Calculated properties

nickel trialuminide (NiAl3) in #166 by PBEsol → formation energy -0.2 eV per atom; vs experiment: NiAl3 (orthorhombic, Pnma): formation enthalpy -36 kcal/mol, or -0.39 eV/atom (298 K)
O8 Si1 W1 Zr2 in #160, [0001] axis strained uniaxially by +2.25% by r2SCAN → unit-cell parameter a 5.882 angstrom, lattice constant c 31.30 angstrom, mass density 2.775 g/cm^3, mean nearest-neighbour (NN) spacing 1.781 angstrom, smallest first-neighbour distance of zirconium 1.961 angstrom, maximum distance from Zr to its first-shell neighbors 2.001 angstrom